We ran B3LYP-D4/C-PCM with 12 explicit outer waters on [B(H3SiO4)(OH)2] in water (trigonal planar, singlet, ligand bound by 1 O, protonated at O ×3; ligand, in any protonation state: silicate) and found that its mean boron–ligand oxygen bond length is 1.375 angstrom, its mean bond length ⟨B–OH⟩ is 1.369 angstrom, its total number of HBs donated to the outer solvating waters is 5 and its number of HOH···solute hydrogen bonds from the outer waters is 5.